[GFN1-xTB (tight binding)] Al4P2NAs [Pm]: incompressibility = 71 GPa
[SevenNet-l3i5 (machine-learned potential)] GaRu3 [No. 194]: incompressibility = 254 GPa
[PET-OMat-S (machine-learned potential)] Hg2Pt3PdTe6 [No. 164]: incompressibility = 52 GPa
[PET-OMat-S+D3(BJ) (machine-learned potential)] InScSe3 [No. 156]: incompressibility = 37 GPa
[GGA-PBEsol] AlIn5As5P [No. 25]: incompressibility = 59 GPa
[GGA-PBEsol] ordered In0.6Al0.4P [No. 160]: incompressibility = 74 GPa
[GGA-PBE] In3ScO6 [No. 146]: incompressibility = 157 GPa
[MACE-MPA-0+D3(BJ) (machine-learned potential)] ordered GaTe0.5Se0.5 [No. 156]: incompressibility = 30 GPa
[GGA-PBEsol] WHfTe8 [No. 89]: incompressibility = 39 GPa
[PET-OMat-S+D3(BJ) (machine-learned potential)] Ga8Te2Se3S3 [P3m1]: incompressibility = 30 GPa
[DFT-LDA] In2AlGaN4 [Pm]: incompressibility = 171 GPa
[PET-MAD-S 1.6 (machine-learned potential)] Al4PSb2As [No. 8]: incompressibility = 61 GPa
[GGA-PBE] AlCuCo [No. 107]: incompressibility = 155 GPa
[PET-OMat-S (machine-learned potential)] FeNiB [Ima2]: incompressibility = 240 GPa
[GGA-PBEsol] Si5Ge3 [P-43m]: incompressibility = 84 GPa
[MACE-MPA-0 (machine-learned potential)] Ca6SiCO2 [No. 225]: incompressibility = 62 GPa
[PET-OMat-S (machine-learned potential)] ZnFe3Na4As4 [No. 25]: incompressibility = 39 GPa
[GGA-PBEsol] diamond cubic Si [No. 227]: incompressibility = 94 GPa [experiment: bulk modulus 97.9 GPa (298 K, adiabatic, Voigt-Reuss-Hill average)]
[PET-OMat-S (machine-learned potential)] Co2NiGe2 [No. 156]: incompressibility = 166 GPa
[MACE-MPA-0+D3(BJ) (machine-learned potential)] ZnSnO3 [C2/m]: incompressibility = 128 GPa
[MACE-MPA-0+D3(BJ) (machine-learned potential)] Cu3In2AlO6 [C2/m]: incompressibility = 137 GPa
[DFT-LDA] alpha-Sn: incompressibility = 46 GPa [experiment: bulk modulus 42.6 GPa (α (diamond cubic))]
[GGA-PBEsol] ordered Sn0.25Ge0.125Si0.625 [No. 8]: incompressibility = 72 GPa
[PET-OMat-S+D3(BJ) (machine-learned potential)] SnHf2S3Se3 [No. 8]: incompressibility = 39 GPa